DFT results

AuSbMo2O8 (P2) was studied in DFT-PBEsol, where its average volume per atom equals 13.0 Å3/atom.
MgZnSc4Se8 (F-43m) (-2% biaxial strain parallel to (001)) was studied in MACE-MPA-0 (machine-learned potential), where its average volume per atom equals 24.5 Å3/atom.
Within DFT-PBE, ZrTi2V2N5 (Immm) is found to have an average volume per atom of 9.8 Å3/atom.
Within DFT (r2SCAN), Pt7PdGeSi7 (Pm) (+3% biaxial strain parallel to (001)) is found to have an average volume per atom of 15.7 Å3/atom.